Calculations on a Zn atom (neighbours O at 1.86, 1.90 and 2.11 Å; nearest metal Ga at 2.75 Å; 2.11 Å from the defect) at an O vacancy (charge +1; the missing O was bonded to 2 Ga and 1 Zn; nearest metals Ga at 1.8 Å, Ga at 1.8 Å, Zn at 2.1 Å, Zn at 2.9 Å and Zn at 3.6 Å) in low-density non-crystalline InGaZnO4 (mass density 5.24 g/cm³) with HSE06 on r2SCAN geometries (remark: not checked against measurements; a learned potential made the glass; the structure isn't a minimum in HSE06; the isotropic part lacks core polarization; this form is never the stable one in HSE06) yield an isotropic part of the ⁶⁷Zn hyperfine interaction of 24.9 MHz, a ⁶⁷Zn HFC tensor principal value of least magnitude of 15.6 MHz, a principal ⁶⁷Zn HFCC (middle in magnitude) of 19.6 MHz and a ⁶⁷Zn HFC tensor principal value of greatest magnitude of 39.5 MHz.